First-principles data

formula	space group	theory	mean density of states in a window of roughly ±0.4 eV centred on E_F [states/eV per atom]
SrPdAuAsSb	P4/nmm	HSE	0.339